DFT results

Mo((CH3)3CN)2Cl2* → Mo(CH3C(CH2)(CH3)N)((CH3)3CN)Cl2* + H* over Mo(110) at 11.4 preadsorbed Si per nm², in-plane cell area 1.75 nm² by harmonic transition-state theory on RPBE//rev-vdW-DF2 (remark: the surface itself rearranges; may be too fast, as any rise to the separated fragments isn't counted) => log10 of the reaction probability per collision from the gas (300 °C) -26.6